Computed values

[rev-vdW-DF2] bilayer GaSe-type Ga2SSe, AbbA CbbC stacking, top layer flipped relative to the bottom one so that S faces S, top layer S-Ga-Ga-Se from the bottom, stacking listed bottom to top, anions in uppercase (remark: not checked against measurements; sensitive to the choice of valence shells): energy relative to AbbA BaaB stacking = -4.02 meV per unit cell, interlayer spacing between the facing atomic planes = 3.046 Å